First-principles data

| compound | case | functional | remark | result |
|---|---|---|---|---|
| a-InGaZnO$_4$ (cooling rate 3 K/ps) | Zn atom (bonded to 5 O; 3.89 Å from the defect) at an O vacancy (charge +2; the missing O was bonded to 2 In, 1 Ga and 1 Zn; nearest metals Zn at 2.0 Å, In at 2.4 Å, Ga at 2.6 Å, In at 2.8 Å and Zn at 3.2 Å) | HSE06 on r²SCAN geometries | such values missed their lab check; a learned potential made the glass | quadrupole coupling C_Q of ⁶⁷Zn -30.8 MHz |
| amorphous In-Zn oxide (In:Zn = 1:5) | Zn atom (bonded to 5 O; 3.66 Å from the defect) at an O vacancy holding one H (charge -1; as H on metal; the missing O was bonded to 4 Zn; nearest metals Zn at 1.8 Å, Zn at 1.9 Å, Zn at 2.4 Å, Zn at 2.6 Å and Zn at 3.2 Å) | r²SCAN | such values missed their lab check; a learned potential made the glass; it may ionize in a larger cell; metals trap two of the electrons, and in HSE06 such forms are almost never as stable as charge +1 | quadrupole coupling C_Q of ⁶⁷Zn -12.9 MHz; field-gradient asymmetry η 0.80 |
| amorphous In-Ga-Zn oxide (In:Ga:Zn = 1:3:6) | Zn atom (bonded to 3 O; to 4 O without the defect; 1.77 Å from the defect) at an O vacancy (charge 0; the missing O was bonded to 2 In, 1 Ga and 1 Zn; nearest metals Zn at 1.8 Å, In at 1.8 Å, Ga at 2.3 Å, In at 2.6 Å and Zn at 3.3 Å) | HSE06 on r²SCAN geometries | such values missed their lab check; a learned potential made the glass; it may ionize in a larger cell | quadrupole coupling C_Q of ⁶⁷Zn 34.6 MHz |
| non-crystalline In–Ga–Zn oxide with [In]:[Ga]:[Zn] = 1:2:1 | Zn atom (neighbours O at 1.92, 1.96 and 1.99 Å; H at 1.69 Å; nearest metal Ga at 2.91 Å; 1.69 Å from the defect) at an O vacancy holding one H (charge -1; as H on metal; the missing O was bonded to 1 Ga and 3 Zn; nearest metals Zn at 1.7 Å, Zn at 1.8 Å, Zn at 2.3 Å, Ga at 2.8 Å and In at 3.5 Å) | r²SCAN | such values missed their lab check; a learned potential made the glass; metals trap two of the electrons, and in HSE06 such forms are almost never as stable as charge +1 | quadrupole coupling C_Q of ⁶⁷Zn 18.7 MHz; field-gradient asymmetry η 0.69 |